At the r²SCAN ΔSCF level, the V_{C}–Sn_{C} complex in diamond (carbon) (charge -2, atom: C with 3 C at 1.51 Å and 1 Sn at 2.09 Å, 2.1 Å from the defect) (remark: such values missed their lab check) shows a ΔBE(C 1s) vs. defect-free bulk of -3.76 eV, an initial-state term of ΔEB(C 1s) (defective minus perfect crystal) of -3.61 eV and a core-hole screening component of the carbon 1s XPS chemical shift vs. the defect-free crystal of -0.15 eV.
At the RPBE//r²SCAN+rVV10 level, the reaction TaCl5 → TaCl4* + Cl* on bare Cu(111) slab (A = 0.88 nm² per cell) (remark: not checked against measurements) shows a reaction energy from the separated reactants to the adsorbed products, with the surface annealed of 0.60 eV.
At the HSE06 on r²SCAN+rVV10 geometries level, the polar Pca2₁ phase of Hf0.5Zr0.5O2 with 3.12 cat.% Te (zero stress, one Zr16Hf15TeO64 special quasirandom structure (SQS)) (remark: not checked against measurements) shows a calculated band-gap energy (counting any defect levels) of 4.55 eV.
At the DFT-r2SCAN level, Be on B's site in cubic BAs in F-43m (charge -1) shows a Be displacement from the ideal lattice site of 0.00 Å.
According to transition-state theory on r²SCAN+rVV10, MoOCl4 adsorbed on a full inhibitor layer of butylphosphonic acid (bound by BuPO3H2 → PC4H10O3* + ½ H2; 5.4 per nm²), less one molecule per cell, on bare W(110) slab (1.48 nm² supercell, gas pressure 10 Pa) (remark: not checked against measurements; each molecule is taken to wait as the bound ion; the adsorbed precursor is ionized, so this holds only at about one per cell; the reference layer relaxed to a lower form; with estimated vibrations) has a common logarithm of the fraction of sites occupied by the intact molecule at equilibrium at 400 °C, disregarding reactions of 0.0.
At the RPBE//rev-vdW-DF2 level, HCl* → Cl* + H* on O-precovered Ir(111) (5.8 O/nm²) (in-plane cell area 1.03 nm²) (remark: an adsorbed state may be short-lived) shows a transition-state energy relative to the adsorbed reactant of 0.20 eV.
According to r²SCAN+rVV10, hexafluorobutadiene adsorbed on bare β-Ga2O3(010) (undissociated, 0.73 molecules/nm²) (remark: the surface is metastable, as it has a lower form; at best metastable, as a reacted form is lower in r2SCAN+rVV10; a bond of the surface opens) has a Q_Bader(adsorbate), net of 0.11 e and a vacuum energy level shift on adsorption of 0.46 eV.
According to DFT-PBEsol, the bcc-Ta Σ25(710) STGB with tilt axis [001] (remark: the same calculation in r2SCAN missed its lab check) has an excess energy of the grain boundary per unit area of 1.190 J m⁻².
According to DFT-r2SCAN, bulk GaAs (F-43m) in which Mg substitutes for 6.25% of the Ga (N_Mg = 1.4×10²¹ cm⁻³) (periodically repeated neutral dopants, lattice constants fixed at the undoped r2SCAN values) (remark: the same calculation in HSE06 missed its lab check) has an effect of spin-orbit interaction on the optical effective mass m*_opt (pure host, rigid bands, equal hole count) of 17 %.
At the rev-vdW-DF2 level, an ordered monolayer of the phosphonic acid C11H26NO3P (R-PO(OH)2 → RPO3H* + H*, R = 11-aminoundecyl, H* on a surface anion) on bare monoclinic HfO2(-111) (remark: this kind of calculation missed its lab check; at one density or more, a proton has passed between the heads, so the equation gives their average form; at one density or more, protons moved, so the layer isn't quite the equation's product) shows a most favorable packing density by energy per molecule (2.29 or 4.58) of 2.29 molecules/nm².
At the DFT-r2SCAN level, the point defect C_{Si} in quartz (silica) in P3221 (lowest-energy configuration for each charge state) (remark: not checked against measurements) shows a relaxation volume ΔV_rel of the +1 charge state, Fermi energy at the valence band edge of -13.3 Å^3 and a relaxation volume in charge state +1 with the Fermi level at the conduction band minimum of 1.6 Å^3.
According to HSE06 + Boltzmann transport with a constant mean free path, hexagonal Al5 W1 in P6322 (DFT-r2SCAN optimised crystal structure) (remark: not checked against measurements) has an orbital MR (B ⊥ I, Bλ = 100 T nm, three-axis average) of 0.65 %, an orbital MR (B ⊥ I, Bλ = 1000 T nm, three-axis average) of 21 %, a longitudinal orbital MR ratio [ρ(B) − ρ(0)]/ρ(0) at Bℓ = 100 T nm, three-axis mean of 0.17 % and a longitudinal orbital MR ratio [ρ(B) − ρ(0)]/ρ(0) at Bℓ = 1000 T nm, three-axis mean of 6.4 %.
According to r²SCAN on rescaled PBEsol geometries, a free-standing [110] nanowire (d = 0.66 nm) of cubic cobalt aluminide in Pm-3m (modeled as a periodic Al6Co6 cell of 12 atoms) has a maximum magnetic moment per atomic site of 1.59 μB, a lowest site magnetic moment (largest moment taken as positive) of -0.08 μB and a net total of the atom-resolved magnetic moments (12-atom cell) of 6.45 μB.
At the PBE0-D3(BJ) level, gaseous MoOF3 shows a distance from the Mo center to the coordinated F atom of 1.852 Å, a distance from the Mo center to the coordinated O atom of 1.646 Å, a net atomic charge of the central Mo (IAO analysis) of 1.93 e and a central-atom Mo net charge from Bader charge analysis of 2.64 e.
At the r²SCAN+rVV10 level, an N atom (in C6H16NSi; bonded to 2 C and Si) of reacted SiH3(NiPr2) (split into C6H16NSi (on O) and H (on Mo)) on p(2×1)-O/Mo(110) (0.5 ML, threefold hollow) (θ = 0.89 nm⁻²) (remark: other products may be lower) shows a N-C bond distance of 1.48 Å, a N-Si bond distance of 1.69 Å and a height along the surface normal, measured from the adsorbate-free slab's topmost heavy atom of 2.8 Å.
According to PBE0-D3(BJ), gaseous SiH3(hfac) (hfac: hexafluoroacetylacetonato) has an interatomic distance between the central silicon atom and the hydrogen atom of the ligand of 1.476 Å, a d_min(Si-O), central atom to ligand of 1.696 Å, a longest Si–O distance from central atom to ligand of 2.670 Å, a central Si atomic charge from intrinsic atomic orbitals of 0.90 e and a central-atom Si charge from Bader charge analysis of 2.86 e.